r²SCAN gives magnesium at the Σ5 (310)[001] symmetric tilt grain boundary in fcc iridium (one solute atom per 0.94 nm²) (remark: not checked against measurements) a surface segregation energy from a substitutional site in bulk Ir, solute at its most stable site on either fracture surface (negative if bound) of -1.56 eV. r²SCAN predicts that indium at the coincidence-lattice interface of iridium (111) with the titanium-terminated (111) face of TiN (one solute atom per 1.02 nm², matched at 16:13 surface cells, rotated by 13.9°, TiN strained by 0.8% and 0.8%) (remark: not checked against measurements; an idealized interface, with no sites tried inside the TiN; the conductor would break within itself first) has a ΔE_seg^s, bulk Ir substitutional site → TiN fracture surface (negative if segregation is favored) of -1.01 eV.